Simulation summary

When a neutral Sc vacancy (10-fold site) in Sc3Si5 in P1 (32-atom cell) is calculated with r²SCAN, the average outward movement of the atoms coordinating the defect site is -0.067 angstrom and the largest host-atom relaxation distance is 0.158 angstrom.
When a neutral interstitial argon atom in barium niobium oxide BaNb5O8 in P4/m (supercell of 28 atoms) is calculated with r2SCAN+D3(BJ)-ATM, the electronic density of states near the Fermi level (within about 0.4 eV) is 0.168 states/eV per atom.